Simulation summary

formula & symmetry & system & experiment & functional & remark & result \\
\hline
Si & - & neutral Liᵢ defect, 54-atom cell, chemical potentials of the pure elements & - & DFT (PBEsol) & - & formation energy 0.15 eV \\
Ga₃AlN₄ & P-43m & neutral Vac_Al defect, 32-atom cell, chemical potentials of the pure elements & - & AM05 & doubtful: it includes the strain energy of another functional's geometry & formation energy 9.24 eV \\
YCu & - & (110)-oriented film, ~7 Å thick, outermost Y replaced by Sc & - & DFT (PBEsol) & - & work function 3.52 eV \\
2H-MoTe2 & P63/mmc & sheet, 1 layer & MoTe2 (P63/mmc): ionisation energy 4.9 eV ((0001) face, photoemission) & vdW-DF-cx & - & ionization energy 4.88 eV \\